Task: estimate the PBE0@PBE result for cubic potassium hexachlororhenate(IV) (K2ReCl6) [Fm-3m] (on the lattice of K2ReBr6).
Answer: max. atomic spin moment m_s 2.214 μ_B